monoclinic CoGe, r2SCAN-relaxed structure, b < c < a by PBEsol + Boltzmann transport with a constant mean free path (remark: not checked against measurements) → transverse orbital magnetoresistance Δρ/ρ at Bλ = 100 T nm (averaged over three axes) 0.72 %, transverse orbital magnetoresistance Δρ/ρ at Bλ = 1000 T nm (averaged over three axes) 22 %, longitudinal orbital MR ratio [ρ(B) − ρ(0)]/ρ(0) at Bℓ = 100 T nm, three-axis mean 0.36 %, longitudinal orbital MR ratio [ρ(B) − ρ(0)]/ρ(0) at Bℓ = 1000 T nm, three-axis mean 11 %
isolated system of one neutral carbon atom and one neutral tellurium atom, lowest electronic state found, relative to the separated-atom limit by scalar-relativistic MP2 (remark: not checked against measurements) → E_int at R = 1.6 Å -3.220 eV, E_int at R = 1.8 Å -5.099 eV